formula, system, theory, remark, transition level above valence band of 4H-SiC (0/-1) [eV]
interstitial H near the interface of SiO2 on 4H-SiC(1-100), "0.1 Å into the 4H-SiC from interface 1, bonded to 1 O at charge +1, bonded to 1 O at charge -1", TASK, "one site in one model; the H stays a proton, with its electrons on the stack's own atoms; its depth differs with its charge; the same calculation in HSE06 missed its lab check", 2.00